First-principles data

Cu(111) (clean surface), surface Cu atom (bonded to 9 Cu, and to Br of the adsorbate; level with the adsorbate-free surface's top heavy atom; one of 3 alike) beside reacted SiH2Br2 (split into BrH2Si (on Cu) and Br (on Cu)), coverage 1.14 per nm² by RPBE ΔSCF on r²SCAN+rVV10 geometries (remark: its lab check passed, but had no case like this; other products may be lower) => Cu 2p3/2 core-level binding energy (CLBE, Fermi-level reference, aligned to one measured peak) 932.60 eV, Cu 2p3/2 binding energy shift relative to the substrate peak -0.21 eV